First-principles data

Experimentally, YVO4 (I41/amd) has a band gap of 3.5 eV. r²SCAN predicts that tetragonal YVO4 (I41/amd) has a calculated widest gap in the density of states around E_F of 3.300 eV and a calculated HOMO-LUMO gap of 3.300 eV.
SCAN0 predicts that La incorporated on the Ba sublattice in cubic Ba2OsInO6 (Fm-3m) (1 out of 8) (remark: not the ground state; doubtful) has a calculated widest gap in the density of states around E_F of 1.293 eV.
DD-r2SCANH gives a neutral vacancy on the Te sublattice (site 3 of 3) in monoclinic Zn8S3Se2Te3 (Pm) (supercell size: 32 atoms) a calculated widest gap in the density of states around E_F of 2.238 eV and a calculated HOMO-LUMO gap of 2.238 eV.
TASK predicts that trigonal CdTiTeO6 (P312) has a calculated widest gap in the density of states around E_F of 3.197 eV and a calculated HOMO-LUMO gap of 3.197 eV.
HSE06 predicts that a neutral vacancy on the F sublattice (3-fold site) in triclinic V2OF4 (P-1) (supercell size: 28 atoms) has a calculated widest gap in the density of states around E_F of 1.716 eV, a calculated HOMO-LUMO gap of 1.716 eV, a net spin magnetisation per cell of 17 μ_B and a largest local spin magnetic moment μ_spin of 2.273 μ_B.
HSE06 gives Ti incorporated on the Cr sublattice in a sheet of CrI3 (1 out of 8) (remark: doubtful) a calculated widest gap in the density of states around E_F of 2.067 eV.
HSE06 gives wolframite InTaO4 a calculated widest gap in the density of states around E_F of 5.341 eV and a calculated HOMO-LUMO gap of 5.341 eV.
vdW-DF2 gives a nanosheet of In2S3 a calculated widest gap in the density of states around E_F of 1.686 eV and a calculated HOMO-LUMO gap of 1.686 eV.
DD-r2SCANH gives monoclinic Ag2Ga2S3Te (C2) a calculated widest gap in the density of states around E_F of 2.173 eV and a calculated HOMO-LUMO gap of 2.173 eV.
evGW@r2SCAN gives Ag incorporated on the Cu sublattice in monoclinic Cu2Al2Se3Te (C2) (x_Ag = 25%) a calculated widest gap in the density of states around E_F of 2.007 eV and a calculated HOMO-LUMO gap of 2.007 eV.
r²SCAN predicts that Se incorporated on the Cu sublattice in CuMoO4-III (P-1) (1 out of 4) (remark: not the ground state) has a calculated widest gap in the density of states around E_F of 0.351 eV and a calculated HOMO-LUMO gap of 0.000 eV.
r2SCAN+D3(BJ) predicts that Mg incorporated on the Si sublattice in orthorhombic SiS2 (Ibam) (1 out of 12) has a calculated widest gap in the density of states around E_F of 2.881 eV and a calculated HOMO-LUMO gap of 0.060 eV.